Formula	Symmetry	Case	Method	Remark	Result
ordered AlAs₀.₅Sb₀.₅	P-4m2, #115	neutral As vacancy (V_As), 32 atoms/cell	DFT (PBEsol)	doubtful	net magnetic moment of the simulation cell (spin only) 0.243 μ_B; maximum local spin moment 0.008 μ_B
ilmenite-type NbLiO₃	-	neutral interstitial Cu atom (Cuᵢ), 40 atoms/cell	DFT (PBEsol)	doubtful	net magnetic moment of the simulation cell (spin only) 0.001 μ_B; maximum local spin moment 0.000 μ_B
ordered Ga₀.₄Al₀.₆As	Cm, #8	Pb dopant on a Ga site (Pb_Ga) (site 2 of 2), 1 out of 6	BLYP	doubtful	net magnetic moment of the simulation cell (spin only) 0.217 μ_B; maximum local spin moment 0.034 μ_B
MoCoSi	F-43m	Ru substituting for Co, 25% Ru	DFT (PBE)	-	net magnetic moment of the simulation cell (spin only) 0.001 μ_B; maximum local spin moment 0.000 μ_B
δ-GaSe	-	Fe dopant on a Ga site (Fe_Ga) (site 1 of 4), 12.5% Fe doping	r2SCAN meta-GGA	doubtful: the moment doesn't fit the electron count, so bands are partly filled on this k-mesh	net magnetic moment of the simulation cell (spin only) 2.562 μ_B; maximum local spin moment 2.560 μ_B
ordered Mg₀.₇₅Zn₀.₂₅O	P2₁/m, #11	N dopant on an O site (N_O) (next to 3 Mg and 3 Zn), 1 out of 16	DFT (PBE)	doubtful	net magnetic moment of the simulation cell (spin only) 1 μ_B
InGaTe2	P-6m2	Pb substituting for Ga, 12.5% Pb	PBE+D3(BJ)	doubtful: the moment doesn't fit the electron count, so bands are partly filled on this k-mesh	net magnetic moment of the simulation cell (spin only) 0.605 μ_B; maximum local spin moment 0.062 μ_B
ordered WSe₁.₂₅Te₀.₇₅	P3m1, #156	I dopant on a Te site (I_Te) (site 2 of 3), 1 out of 9	DFT-LDA	doubtful	net magnetic moment of the simulation cell (spin only) 0.164 μ_B; maximum local spin moment 0.031 μ_B
SnC	P6₃mc, #186	neutral C vacancy (V_C) (site 2 of 3), 36 atoms/cell	DFT (PBEsol)	doubtful	net magnetic moment of the simulation cell (spin only) 0.117 μ_B; maximum local spin moment 0.010 μ_B
TiSiC₂	P3m1, #156	As dopant on a C site (As_C) (site 4 of 6), 1 out of 18	DFT-LDA	doubtful	net magnetic moment of the simulation cell (spin only) 0.000 μ_B; maximum local spin moment 0.000 μ_B
ordered AlP₀.₅As₀.₅	Pm, #6	neutral Al vacancy (V_Al) (site 2 of 6), 24 atoms/cell	DFT (PBE)	doubtful: the cell, or its vacuum, may be too small for this result	net magnetic moment of the simulation cell (spin only) 0.994 μ_B; maximum local spin moment 0.176 μ_B
WTe₂	-	neutral W vacancy (V_W) in a sheet, 36 atoms/cell	DFT-LDA	-	net magnetic moment of the simulation cell (spin only) 2 μ_B; maximum local spin moment 0.086 μ_B
In2Ga3AlAs6	P3m1	Hg substituting for Al, 1 in 4	r2SCAN meta-GGA	doubtful: the moment doesn't fit the electron count, so bands are partly filled on this k-mesh	net magnetic moment of the simulation cell (spin only) 0.556 μ_B; maximum local spin moment 0.049 μ_B
PbSn2C3	P3m1	Al substituting for Sn (site 2 of 2), 1 in 8	DFT-LDA	doubtful	net magnetic moment of the simulation cell (spin only) 0.221 μ_B; maximum local spin moment 0.016 μ_B
diamond-cubic Ge	-	neutral interstitial H atom (Hᵢ), 32 atoms/cell	DFT (PBE)	doubtful	net magnetic moment of the simulation cell (spin only) 0.148 μ_B; maximum local spin moment 0.010 μ_B
AgNa₂Sb	Cmcm, #63	Ge dopant on a Sb site (Ge_Sb), 25% Ge doping	HSEsol	doubtful: the k-mesh, or the interpolation on it, may be too coarse	net magnetic moment of the simulation cell (spin only) 0.250 μ_B; maximum local spin moment 0.045 μ_B
Mg2Zn3Te5	Cm	Bi substituting for Zn (site 3 of 3), 1 in 9	DFT-LDA	doubtful	net magnetic moment of the simulation cell (spin only) 0.112 μ_B; maximum local spin moment 0.070 μ_B
willemite-II Si3N4	I-43d	Ga substituting for Si, 1 in 12	DFT (PBEsol)	-	net magnetic moment of the simulation cell (spin only) 0.994 μ_B; maximum local spin moment 0.070 μ_B
NaS₂	I-42d, #122	As dopant on a S site (As_S) (4-fold site), 1 out of 16	DFT (PBE)	-	net magnetic moment of the simulation cell (spin only) 1 μ_B; maximum local spin moment 0.251 μ_B
ordered Sc₀.₂₅Ga₀.₂₅Al₀.₅N	P3m1, #156	neutral N vacancy (V_N) (next to 3 Ga and 1 Sc), 32 atoms/cell	DFT-LDA	doubtful	net magnetic moment of the simulation cell (spin only) 0.100 μ_B; maximum local spin moment 0.024 μ_B
ZrGeO₄	I4₁/a, #88	neutral Zr vacancy (V_Zr), 24 atoms/cell	DFT-LDA	doubtful	net magnetic moment of the simulation cell (spin only) 4 μ_B; maximum local spin moment 0.687 μ_B
NiMgO₂	R-3m, #166	neutral interstitial H atom (Hᵢ), 28 atoms/cell	AM05	-	net magnetic moment of the simulation cell (spin only) 13 μ_B; maximum local spin moment 1.511 μ_B
orthorhombic tridymite (SiO2)	C2221	Al substituting for Si, 1 in 12	DFT (PBEsol)	-	net magnetic moment of the simulation cell (spin only) 1 μ_B; maximum local spin moment 0.125 μ_B
In₃Sc₂YN₆	Cm, #8	neutral In vacancy (V_In) (site 2 of 3), 24 atoms/cell	r2SCAN+rVV10	doubtful	net magnetic moment of the simulation cell (spin only) 3 μ_B